{"formula": "HfO₄Zr", "sg": "Pc, monoclinic", "case": "substitutional Co impurity at the Hf site, polar orthorhombic phase, Hf and Zr in alternate (001) planes, charge +1, spin 1, about C1 symmetry, nucleus: O with 1 Co at 1.85 Å and 2 Zr at 2.09 to 2.21 Å, 1.85 Å from the atom with the most spin", "xc": "DD-PBE0 on HSE06 geometries", "remark": "a lower, rearranged state exists; the ground state is unsure", "Fermi contact hyperfine coupling a_iso of ¹⁷O [MHz]": -4.17, "¹⁷O dipolar hyperfine coupling T (A∥ = a_iso + 2T) [MHz]": -6.92, "¹⁷O nuclear quadrupole coupling e²Qq/h [MHz]": -6.87, "net spin within the atom's Voronoi cell [electrons]": 0.015}
{"formula": "alpha-Al2O3", "sg": "R-3c", "case": "Hf on Al's site next to Hf on Al's site, charge 0, spin 1, about Ci symmetry, nucleus: O with 3 Al at 1.83 to 1.98 Å and 1 Hf at 2.08 Å, 2.08 Å from the atom with the most spin, mean of 2 alike", "xc": "HSE06 hybrid DFT", "remark": "the ground state is unsure", "Fermi contact hyperfine coupling a_iso of ¹⁷O [MHz]": -3.48, "¹⁷O dipolar hyperfine coupling T (A∥ = a_iso + 2T) [MHz]": -1.06, "net spin within the atom's Voronoi cell [electrons]": 0.039, "s-orbital spin population in the atom's PAW sphere [electrons]": 0.001, "Np↑ − Np↓ in the atom's PAW sphere [electrons]": 0.011}
{"formula": "hafnon (HfO₄Si)", "case": "substitutional Y impurity at the Hf site, charge 0, spin 1/2, about C1 symmetry, nucleus: O with 1 Si at 1.66 Å and 2 Hf at 2.11 to 2.82 Å, with the most spin", "xc": "r²SCAN on HSE06 geometries", "remark": "the defect's images may have set the spin's place; in a test radical the isotropic part was over 25% off the all-electron value", "Fermi contact hyperfine coupling a_iso of ¹⁷O [MHz]": -75.1, "¹⁷O dipolar hyperfine coupling T (A∥ = a_iso + 2T) [MHz]": -78.5}
{"formula": "baddeleyite (O₂Zr)", "case": "defect pair of a substitutional Y impurity at the Zr site and a substitutional N impurity at the O site, charge +1, spin 1/2, on the O site with 3 Zr at a mean 2.09 Å, about C1 symmetry, nucleus: O with 1 N at 1.38 Å and 3 Zr at 2.29 to 2.32 Å, 1.38 Å from the atom with the most spin", "xc": "DD-PBE0 on HSE06 geometries", "Fermi contact hyperfine coupling a_iso of ¹⁷O [MHz]": -12.2, "¹⁷O dipolar hyperfine coupling T (A∥ = a_iso + 2T) [MHz]": -23.5, "¹⁷O nuclear quadrupole coupling e²Qq/h [MHz]": -11.4, "net spin within the atom's Voronoi cell [electrons]": 0.129}
{"formula": "β-Ga₂O₃", "sg": "C2/m, monoclinic", "case": "substitutional Hg impurity at the Ga site, charge +1, spin 1, on the Ga site with 6 O at a mean 2.00 Å, about Cs symmetry, nucleus: O with 3 Ga at 1.89 to 2.13 Å and 1 Hg at 2.14 Å, 2.14 Å from the atom with the most spin", "xc": "PBEsol on HSE06 geometries", "Fermi contact hyperfine coupling a_iso of ¹⁷O [MHz]": -17.4, "¹⁷O dipolar hyperfine coupling T (A∥ = a_iso + 2T) [MHz]": -19.4, "¹⁷O nuclear quadrupole coupling e²Qq/h [MHz]": -3.63, "net spin within the atom's Voronoi cell [electrons]": 0.237}
{"formula": "monoclinic HfO2", "sg": "P21/c", "case": "Mg on Hf's site next to Y on Hf's site, charge 0, spin 1/2, about C1 symmetry, nucleus: O with 3 Hf at 2.05 to 2.14 Å, 3.28 Å from the atom with the most spin", "xc": "r²SCAN on HSE06 geometries", "remark": "in a test radical the isotropic part was over 25% off the all-electron value", "Fermi contact hyperfine coupling a_iso of ¹⁷O [MHz]": -20.7, "¹⁷O dipolar hyperfine coupling T (A∥ = a_iso + 2T) [MHz]": -16.8}
{"formula": "alpha-quartz GeO2", "sg": "P3121", "case": "Al on Ge's site, charge 0, spin 1/2, about C1 symmetry, nucleus: O with 1 Al at 1.72 Å and 1 Ge at 1.72 Å, 2.68 Å from the atom with the most spin", "xc": "r²SCAN on HSE06 geometries", "remark": "HSE06, which gave the structure, may spread the hole too far; in a test radical the isotropic part was over 25% off the all-electron value", "Fermi contact hyperfine coupling a_iso of ¹⁷O [MHz]": -23.2, "¹⁷O dipolar hyperfine coupling T (A∥ = a_iso + 2T) [MHz]": -28.8}
{"formula": "α-quartz SiO2", "sg": "P3221", "case": "Al on Si's site next to Sn on Si's site, charge 0, spin 1/2, about C1 symmetry, nucleus: O with 1 Si at 1.61 Å and 1 Al at 1.71 Å, 2.52 Å from the atom with the most spin", "xc": "r²SCAN on HSE06 geometries", "remark": "HSE06, which gave the structure, may spread the hole too far; in a test radical the isotropic part was over 25% off the all-electron value", "Fermi contact hyperfine coupling a_iso of ¹⁷O [MHz]": -32.4, "¹⁷O dipolar hyperfine coupling T (A∥ = a_iso + 2T) [MHz]": -35.9}
{"formula": "rutile O₂Ti", "case": "substitutional Pt impurity at the Ti site, charge +1, spin 1/2, about C1 symmetry, nucleus: O with 1 Pt at 1.97 Å and 2 Ti at 1.98 Å, 2.76 Å from the atom with the most spin", "xc": "PBEsol on HSE06 geometries", "Fermi contact hyperfine coupling a_iso of ¹⁷O [MHz]": -0.72, "¹⁷O dipolar hyperfine coupling T (A∥ = a_iso + 2T) [MHz]": -6.05, "¹⁷O nuclear quadrupole coupling e²Qq/h [MHz]": -6.32, "net spin within the atom's Voronoi cell [electrons]": 0.039}
{"formula": "MgO", "sg": "Fm3̄m, cubic", "case": "defect pair of a substitutional N impurity at the O site and a substitutional Li impurity at the Mg site, charge +1, spin 1/2, about C1 symmetry, nucleus: O with 6 Mg at 2.09 to 2.14 Å, 2.79 Å from the atom with the most spin", "xc": "DD-PBE0 on HSE06 geometries", "remark": "this charge is never the stable one", "Fermi contact hyperfine coupling a_iso of ¹⁷O [MHz]": -1.06, "¹⁷O dipolar hyperfine coupling T (A∥ = a_iso + 2T) [MHz]": -2.29, "¹⁷O nuclear quadrupole coupling e²Qq/h [MHz]": -0.78, "net spin within the atom's Voronoi cell [electrons]": 0.011}
{"formula": "GaInO₄Zn", "sg": "P2/m, monoclinic", "case": "oxygen divacancy, Ga and Zn ordered in rows, charge +1, spin 1/2, on the O site with 3 In and 1 Zn at a mean 2.12 Å and the O site with 3 In and 1 Zn at a mean 2.12 Å, about C2h symmetry, nucleus: O with 1 Zn at 1.98 Å and 3 In at 2.15 to 2.17 Å, 3.91 Å from the atom with the most spin, mean of 4 alike", "xc": "r²SCAN on HSE06 geometries", "remark": "this charge is never the stable one; in a test radical the isotropic part was over 25% off the all-electron value", "Fermi contact hyperfine coupling a_iso of ¹⁷O [MHz]": -9.73, "¹⁷O dipolar hyperfine coupling T (A∥ = a_iso + 2T) [MHz]": -1.76}